First-principles data

Al(CH3)I2 on Al/Sc-terminated Al3Sc(111) | detailed balance with unit sticking on optB88-vdW//rev-vdW-DF2 (remark: the same calculation in rev-vdW-DF2 missed its lab check on binding energies) | desorption rate constant at 200 °C, log10(k/s⁻¹): -5.7 | desorption rate constant at 300 °C, log10(k/s⁻¹): -1.7 | desorption rate constant at 400 °C, log10(k/s⁻¹): 1.0
amorphous In-Ga-Zn oxide (In:Ga:Zn = 1:3:2), O atom (bonded to 1 In, 2 Ga and 1 Zn; 3.59 Å from the defect) at an O vacancy holding one H (charge +1; as H on metal; the missing O was bonded to 2 In, 1 Ga and 1 Zn; nearest metals In at 2.1 Å, In at 2.2 Å, Ga at 2.2 Å, Zn at 2.6 Å and Zn at 3.6 Å) | r2SCAN (remark: not checked against measurements; a learned potential made the glass; without the cell's charged background, about 0.2 eV higher per unit of positive charge; with the core hole its sign may differ) | initial-state oxygen 1s core-electron binding energy minus its mean value in the film without defects: 0.23 eV | O 1s binding energy shift without final-state effects, relative to the same atom in the absence of the defect: 0.02 eV
amorphous InGaZnO4 (cooled at 270 K/ps), O atom (bonded to 2 In, 1 Ga and 1 Zn; 3.15 Å from the defect) at an O vacancy holding two H (charge +2; as one H on metal and a hydroxyl; the missing O was bonded to 2 In and 1 Ga; nearest metals Ga at 1.8 Å, In at 2.4 Å, Zn at 2.9 Å, In at 3.0 Å and In at 3.7 Å) | LAK on r2SCAN geometries (remark: such values missed their lab check; a learned potential made the glass; the sign means little, as η is near 1) | ¹⁷O quadrupolar coupling constant C_Q: -2.13 MHz
H/Si(111) surface, H-covered everywhere but the reaction site, reaction Br* + H* → HBr(g) (recombinative desorption) at two neighbouring top atoms (Si-Br and Ge-H), slab model with a 1.15 nm² lateral cell | r2SCAN+rVV10 (remark: the saddle may be that of another motion) | ΔZPE‡: -0.05 eV
diamond cubic Si (Fd-3m), S on Si's site next to interstitial Cl, net spin 0 μB at charge +1 and 1 μB at charge 0 | HISS (remark: it has rearranged away from the named sites; one vibration describes it poorly; from an extrapolated curve; such barriers missed their lab check, and real ones can be far lower) | classical electron trapping barrier from configuration-coordinate potential energy curves, defect charge +1 before capture: 0.02 eV | non-radiative electron-capture barrier by Marcus theory, starting from charge state +1: 0.01 eV
ZrO2(-111) (monoclinic, clean surface), Cl atom (in Cl2HSi; bonded to Si, and to Zr of the surface; one of 2 alike) of reacted SiHCl3 (split into Cl2HSi (on O and Zr) and Cl (on Zr)), adsorption density 0.75 nm⁻² | HSE06 ΔSCF on r2SCAN+rVV10 geometries (remark: its lab check passed, but had no case like this; other products may be lower) | Cl 2p3/2 core-level binding energy (CLBE, from the surface's pre-adsorption vacuum level, aligned to one measured peak): 205.59 eV
wurtzite zinc monoxide, defect pair of Zn-site Cu and a vacant O site, charge +2, spin 1/2, about Cs symmetry, nucleus: Zn with 4 O at 1.96 to 2.02 Å, 3.09 Å from the atom with the most spin, mean of 2 alike | r2SCAN on HSE06 geometries (remark: the isotropic part lacks core polarization) | ⁶⁷Zn isotropic hyperfine interaction A_iso: -2.96 MHz | b(⁶⁷Zn) (hyperfine convention A∥ = a + 2b): -0.43 MHz
Si–Si bond cleavage in the silicon cluster model SiH2(SiH3)-SiH3 by HF2⁻ in the presence of NH4⁺ in aqueous solution, 3 extra explicit H2O, [preassociated etchant] = 1 M, associative mechanism | LC-ωPBE-D3(BJ)/SMD//B3LYP-D4 (remark: this method missed its lab check) | ΔG of the reactant complex vs. separated reactants (25 °C): 26.1 kJ/mol | G_rel of the 1st TS (Si–F formation with 2-fold H transfer, 25 °C, separated reactants as reference): 77.2 kJ/mol | Gibbs energy of the addition intermediate at 25 °C measured from the isolated reactants: 71.6 kJ/mol | G(TS2) − G(separated reactants) for Si–Si cleavage with H transfer at 25 °C: 114.4 kJ/mol | Gibbs free energy of the product complex relative to the separated reactants at 25 °C: -45.1 kJ/mol
the gas-phase dissociation Si(OEt)4⁺ → Si(OEt)3⁺ + OEt | ωB97M-V//ωB97X-D3(BJ) (remark: not checked against measurements; a structure keeps a stray imaginary mode) | energy change on dissociation at 0 K: 1.74 eV
single Se atom on a freestanding 1H-WS2 monolayer with one S vacancy in the top surface, where it lands from above | HSE06-D3(BJ) on r2SCAN+rVV10 geometries | calculated E_gap(Γ) for a sheet supercell of 80 atoms: 2.33 eV
homogeneous gas-phase silylation step SnCl2 + SiH4 → Sn(SiH3)Cl + HCl | transition-state theory with Eckart tunneling on ωB97M-V//ωB97X-D3(BJ) (remark: not checked against measurements) | log10 of the per-collision reaction probability at 100 °C in the high-pressure limit: -23.7 | log10 of the per-collision reaction probability at 200 °C in the high-pressure limit: -19.4 | log10 of the per-collision reaction probability at 300 °C in the high-pressure limit: -16.5 | log10 of the per-collision reaction probability at 400 °C in the high-pressure limit: -14.5
gaseous WO3, name: tungsten trioxide | ωB97M-V//ωB97X-D3(BJ) | proportion of O 2p character in the vertically ionised molecular orbital: 98 % | RMS radius of the vertically ionized orbital: 1.6 Å
antipolar orthorhombic (Pbca) ZrO2 co-doped with 6.25 cat.% Y and 6.25 cat.% Nb, -2% biaxial strain relative to the polar phase's (001) plane, lowest-energy orientation for this phase, one Zr28Y2Nb2O64 SQS cell | LDA (remark: not checked against measurements) | calculated electronic band gap (counting any defect levels): 3.17 eV
In-Ga-Zn oxide (amorphous, 1:1:2 metal atomic ratio), O atom (bonded to 2 Ga and 1 Zn at 1.82 to 1.92 Å), undefected host, quenched structure no. 2 | r2SCAN (remark: such values missed their lab check; a learned potential made the glass) | ¹⁷O quadrupolar coupling constant C_Q: 5.38 MHz | asymmetry ηQ of the quadrupole coupling tensor: 0.49
*Ta(CO)4 → *Ta(CO)3 + *CO on the Al-terminated (110) facet of Al3Ta | harmonic transition-state theory on RPBE//rev-vdW-DF2 | log10 k_fwd (s⁻¹) at 200 °C: 9.1 | log10 k_fwd (s⁻¹) at 300 °C: 9.8 | log10 k_fwd (s⁻¹) at 400 °C: 10.4 | log10 of the backward rate constant in site⁻¹ s⁻¹ at 300 °C and unit coverages: 8.4
non-crystalline Ga2O3, O atom (bonded to 4 Ga; 2.87 Å from the defect) at an O vacancy holding one H (charge +1; as H on metal; the missing O was bonded to 3 Ga; nearest metals Ga at 1.7 Å, Ga at 1.9 Å, Ga at 2.5 Å, Ga at 3.1 Å and Ga at 3.5 Å) | HSE06 on r2SCAN geometries (remark: such values missed their lab check; a learned potential made the glass) | ¹⁷O quadrupolar coupling constant C_Q: -1.91 MHz
amorphous SiO2 with 4.1 OH per nm², (cyclopentadienyl)tris(dimethylamido)hafnium adsorbed on a full inhibitor layer of 1,2,4-triazole (bound by triazole + OH* → C2H2N3* + H2O; 3.4 per nm²), less one molecule per cell,, 1.45 nm² cell | r2SCAN+rVV10 (remark: not checked against measurements; one patch of a glass that a learned potential made; the slab has a lower form) | adsorption energy for molecular (undissociated) adsorption, negative if favorable: -0.93 eV
Ge_Ga substitutional defect at the 180° DW on (10-10) in wz-GaN, zigzag inversion domain boundary (IDB*), charge state q = +1, one defect per 99 Å² of wall, planar wall motion | r2SCAN on r2SCAN+rVV10 geometries (remark: not checked against measurements; uncorrected for its images' field, which can attract the wall) | energy barrier for the domain wall to step through the defect in the easier direction: 3.546 eV | domain-wall step barrier through the defect, harder direction: 3.685 eV | Ea for domain-wall motion past the defect (overall, easy direction): 3.580 eV | overall energy barrier for the domain wall to pass the defect, harder direction: 3.685 eV
Cu (copper) (Fm-3m), isolated 0.72 nm thick (100) slab, slab of 4 atomic layers, ordered N adlayer (7.8 atoms/nm²) on the top surface | r2SCAN (remark: the adsorbed layer is unstable against desorbing as molecules) | density of states at the Fermi energy per conductor atom: 0.281 states/(eV atom)
B-doped wurtzite Al0.75Sc0.25N with B on 8.33% of cation sites, (0001) film with εxx = εyy = -1% in the film plane, one Al32Sc12B4N48 SQS supercell, all dipoles reversed together via the layered hexagonal structure | r2SCAN (remark: the same calculation in r2SCAN+rVV10 missed its lab check; real films switch at far lower fields) | forward-switching intrinsic Ec, from the steepest gradient of the energy–polarization path: 23.9 MV/cm | intrinsic switching field from the maximum slope of the energy path, backward: 25.8 MV/cm
FeCl(CO)2⁻(g) → Fe(CO)2⁻(g) + Cl(g) | ωB97M-V//ωB97X-D3(BJ) (remark: not checked against measurements; unsure, as CCSD(T) disagrees; spin-contaminated; a ground state's spin is unsure) | energy change on dissociation at 0 K: 5.22 eV
Mo(110) (clean surface), reaction MoCl5 → MoCl4* + Cl* at a full inhibitor layer of trimethoxy(phenyl)silane (bound by SiPh(OMe)3 → SiC9H13O3* + ½ H2; 1.3 per nm²), less one molecule per cell,, in-plane cell area 1.54 nm², pressure of the gas 10 Pa | transition-state theory on optB88-vdW//r2SCAN+rVV10 (remark: not checked against measurements; an upper limit; other bonds change too; the adsorbed precursor is ionized, so this holds only at about one per cell; with estimated vibrations) | log10(net TOF / s⁻¹) at 250 °C, without competing reactions: 4.1 | log10(net TOF / s⁻¹) at 400 °C, without competing reactions: 4.1 | log10(net TOF / s⁻¹) at 550 °C, without competing reactions: 4.0
β-trisilicon tetranitride, N-on-Si antisite defect, charge -1, atom: N with 2 N at 1.34 to 1.37 Å, part of the defect | r2SCAN ΔSCF (remark: such values missed their lab check) | initial-state contribution to the N 1s core-level shift relative to the average over N sites in the perfect crystal: 3.71 eV
gaseous SiHBrI, name: bromoiodosilyl radical | ωB97X-D3(BJ) | zero-point energy: 0.277 eV